First-principles data

Within rev-vdW-DF2, an ordered monolayer of the thiol C11H24OS (R-SH → RS* + H*, R = 11-hydroxyundecyl, H* on a surface anion) on uncoated rutile-phase SnO2(110) (2.33 molecules/nm², 1 per cell) (remark: this kind of calculation missed its lab check; sensitive to the slab's thickness; such tilts were far too large) is found to have a tail tilt angle θ from the surface normal of 67 degrees.

Within rev-vdW-DF2, an ordered monolayer of the phosphonic acid C12H27O3P (R-PO(OH)2 → RPO3* + H2, R = dodecyl) on bare Rh(111) (4.02 molecules per nm², 1 per cell) (remark: this kind of calculation missed its lab check; such tilts were far too large) is found to have a tail tilt angle θ from the surface normal of 45 degrees.

An ordered monolayer of the sulfonic acid C10H5F17O3S (R-SO3H → RSO3* + H*, R = 1H,1H,2H,2H-perfluorodecyl, H* on a surface anion) on bare wurtzite ZnO(10-10) (2.98 molecules/nm², 1 per cell) was studied in rev-vdW-DF2 (remark: this kind of calculation missed its lab check; such tilts were far too large), where its tail tilt angle θ from the surface normal equals 41 degrees.

An ordered monolayer of the phosphonic acid C6H2F5O3P (R-PO(OH)2 → RPO3H* + H*, R = pentafluorophenyl, H* on a surface anion) on bare (001)-oriented monoclinic WO3 surface (1.84 molecules/nm², 1 per cell) was studied in rev-vdW-DF2 (remark: this kind of calculation missed its lab check; such tilts were far too large; protons moved, so the layer isn't quite the equation's product), where its tail tilt angle θ from the surface normal equals 57 degrees.

Within rev-vdW-DF2, an ordered monolayer of the amine C10H6F17N (R-NH2 → RNH2*, R = 1H,1H,2H,2H-perfluorodecyl) on bare Ni(111) (2.75 molecules per nm², 1 per cell) (remark: this kind of calculation missed its lab check; such tilts were far too large) is found to have a tail tilt angle θ from the surface normal of 47 degrees.

Within rev-vdW-DF2, an ordered monolayer of the sulfonic acid C12H26O3S (R-SO3H → RSO3* + H*, R = dodecyl, H* on a surface anion) on bare rutile TiO2(110) (2.61 molecules per nm², 1 per cell) (remark: this kind of calculation missed its lab check; sensitive to the slab's thickness; such tilts were far too large) is found to have a tail tilt angle θ from the surface normal of 62 degrees.

An ordered monolayer of the carboxylic acid C13H23F3O2 (R-COOH → RCOO* + ½ H2, R = 12,12,12-trifluorododecyl) on adsorbate-free W(110) surface (3.54 molecules/nm², 1 per cell) was studied in rev-vdW-DF2 (remark: this kind of calculation missed its lab check; such tilts were far too large; a carboxylate has bent over, and binds through its carbon too), where its tail tilt angle θ from the surface normal equals 51 degrees.